Crystal, Space group, System, Method, Result
Pd2B, "C2/m, monoclinic", -, LDA, density of states within about 0.2 eV of the Fermi level 0.363 states/eV per atom
CoIrLaO6, "P312, trigonal", -, r2SCAN, density of states within about 0.2 eV of the Fermi level 0.147 states/eV per atom; spin polarisation near the Fermi level -0.51 %; largest spin moment on one atom 0.991 μB
CaLaIrIn, Amm2, -, AM05+SOC, density of states within about 0.2 eV of the Fermi level 0.625 states/eV per atom; mean Fermi velocity 3.500 10⁵ m/s
Cu2PtZr, "Cmcm, orthorhombic", -, LDA, density of states within about 0.2 eV of the Fermi level 0.543 states/eV per atom
Co2CaO6, "P-31m, trigonal", with the lattice vectors of CaIr2O6, PBEsol+SOC, "density of states within about 0.2 eV of the Fermi level 0.561 states/eV per atom; largest spin moment on one atom 1.151 μB; largest orbital moment on one atom, in size 0.028 μB"
MnP-type iridium monosilicide, "Pnma, orthorhombic", -, r2SCAN, density of states within about 0.2 eV of the Fermi level 0.410 states/eV per atom
Zn3V, "Pm-3m, cubic", -, PBEsol+SOC, density of states within about 0.2 eV of the Fermi level 0.487 states/eV per atom
InAu2Y3, "P4/mmm, tetragonal", "+2% (100) biaxial strain, out-of-plane dimension fixed", r2SCAN+SOC, "density of states within about 0.2 eV of the Fermi level 0.569 states/eV per atom; energy relative to the unstrained cell 10.36 meV/atom; mean in-plane stress, positive in tension 3.277 GPa"
Ga2Ni3Mn, "P-3m1, trigonal", "(0001) biaxial strain, ε = -1.5%", MS-PBEl, density of states within about 0.2 eV of the Fermi level 0.583 states/eV per atom; spin polarisation near the Fermi level -23.73 %; largest spin moment on one atom 3.649 μB
Ni2ZrSi2, "I4/mmm, tetragonal", -, TM, density of states within about 0.2 eV of the Fermi level 0.591 states/eV per atom
Ga2AuPt3Mg4, "C2, monoclinic", -, optB86b-vdW, density of states within about 0.2 eV of the Fermi level 0.323 states/eV per atom
TiSiTa2C4, "P2/m, monoclinic", -, PBEsol, density of states within about 0.2 eV of the Fermi level 0.320 states/eV per atom; shear modulus (Hill average) 177.2 GPa; Young's modulus (Hill average) 441.4 GPa; Poisson's ratio (Hill average) 0.245; longitudinal speed of sound in a polycrystal 7.250 km/s; transverse speed of sound in a polycrystal 4.213 km/s